Simulation summary

With r²SCAN+D3(BJ), we obtain for triclinic HfTiTa₂Se₂Te₆ (P1) a crystallographic density Dx of 7.819 g/cc, a mean distance to the closest neighbouring atom of 2.688 angstrom, a cell length a of 7.439 angstrom, a b-axis lattice constant of 7.444 angstrom, a lattice constant c of 7.633 angstrom and a mean distance between the tantalum site and the 6 closest atoms of 2.735 angstrom. With r2SCAN, we obtain for cubic Sc₃FeN (Pm3̄m) a crystallographic density Dx of 4.033 g/cc, a mean distance to the closest neighbouring atom of 2.374 angstrom, a cell length a of 4.385 angstrom and a mean distance between the iron site and the 12 closest atoms of 3.100 angstrom.